In the lab, Ta2Sr4O9 (cubic) shows a band gap of 4.81 eV (powder). HSE gives Ta2Sr4O9 (P-3c1) a calculated band gap of 5.78 eV.
r²SCAN gives Pd5Sc6Sb (Cmmm) a calculated band gap of 0.00 eV.
r2SCAN+U gives WSrF6 (R-3) a calculated band gap of 2.27 eV.
r²SCAN gives Y6Ir2Ga (Immm) a calculated band gap of 0.00 eV.